SrCd2 (space group Imma), (110) surface, film 6.4 angstroms in thickness; r2SCAN meta-GGA; workfunction 3.0 eV
Y2PtTe, film, in (11-20) orientation,, film thickness ~10 Å, plane indexed on the ordered lattice, Pd replacing the outermost Pt atoms; HSE06 hybrid DFT; workfunction 3.4 eV
FeCo6Ni2 (space group Immm), (010) surface, film 11.0 angstroms in thickness; r2SCAN meta-GGA; workfunction 4.5 eV
HfTi4C2N3 (space group I4mm), (110) surface, film 4.3 angstroms in thickness; DFT (PBEsol); workfunction 2.9 eV
CaZn2AlSi (space group I-4m2), (100) surface, 4.0 Å film; DFT (PBEsol); workfunction 4.3 eV
orthorhombic ruthenium diboride, (100) surface, film 10.0 angstroms in thickness; r2SCAN meta-GGA; workfunction 5.0 eV
NiAlNO (space group P4/nmm), (101) surface, 15.6 Å film; DFT-LDA; workfunction 4.5 eV
La3Pt2NiSn3, film, in (10-10) orientation,, film thickness ~13 Å, plane indexed on the ordered lattice, Lu replacing the outermost La atoms; SOGGA; workfunction 3.7 eV
ScFeAl2 (space group P4/mmm), (110) surface, 8.3 Å film; r2SCAN+rVV10; workfunction 3.8 eV
Sc3IrGa5 (space group P-62m), (10-10) surface, film 22.8 angstroms in thickness; HISS; workfunction 3.7 eV
CuSn2As3 (space group Cc), (010) surface, 18.7 Å film; DFT (PBEsol); workfunction 4.5 eV
La2Pd6Zn (space group P-3m1), (10-11) surface, film 7.6 angstroms in thickness; r2SCAN meta-GGA; workfunction 2.8 eV
ZrTi2Se6, neutral Se-site vacancy (next to 1 Ti and 2 Zr) in a sheet, supercell size: 27 atoms; r2SCAN+D3(BJ); workfunction 5.1 eV
TaCo6Al5 (space group Cmmm), (010) surface, film 6.1 angstroms in thickness; HSE06 hybrid DFT (remark: doubtful); workfunction 4.8 eV
Zr3NbS8 (space group R-3m), 2D sheet, 1L nanosheet; HSE12s; workfunction 5.5 eV
Y3PtIn3Sn2, film, in (10-10) orientation,, film thickness ~13 Å, plane indexed on the ordered lattice, Si replacing the outermost Sn atoms; r2SCAN meta-GGA; workfunction 3.3 eV
ScV2Ga4 (space group I4/mmm), (101) surface, film 4.0 angstroms in thickness; r2SCAN+D3(BJ)-ATM; workfunction 4.7 eV
Nb3WC4 (space group R-3m), (11-20) surface, film 4.7 angstroms in thickness; HSE12; workfunction 4.1 eV
Zr6GaBi2 (space group P-62m), (10-10) surface, film 6.6 angstroms in thickness; r2SCAN meta-GGA; workfunction 3.7 eV
WCr2 (space group I4/mmm), (001) surface, film 13.2 angstroms in thickness; SCAN+rVV10 (remark: doubtful); workfunction 3.9 eV
ordered Hf0.75Ti0.25S0.75Se1.25, Se-site Sb (site 1 of 5) in a sheet, substituted fraction x = 1/15; HSE06 hybrid DFT (remark: doubtful); workfunction 5.7 eV
2H-NbTe2 (space group P63/mmc), sheet, 2 layers; HISS; workfunction 5.4 eV
PtPdNi2 (space group R3m), (11-20) surface, 5.3 Å film; HSE06 hybrid DFT; workfunction 4.6 eV
Au3GeSb (space group P-1), (100) surface, film 8.5 angstroms in thickness; DFT (PBEsol); workfunction 4.5 eV